an As dangling bond (back-bonded to two Ga and one In) with added F near the Al2O3/In0.5Ga0.5As(110) interface (interface 2: lower (110) face of In0.5Ga0.5As abutting Al2O3, 1.0 Å into In0.5Ga0.5As) was studied in hybrid DFT (HSE06) (remark: one site in one model; shallow levels aren't counted; a lower structure may be missing; the passivant also bonds to other atoms; the passivant doesn't stay bonded at the defect; the defect moves or rebonds away from this site), where its equilibrium charge state with E_F = E_VBM of In0.5Ga0.5As equals 0.00 e and its stable defect charge state at E_F = E_C of In0.5Ga0.5As equals -2 e.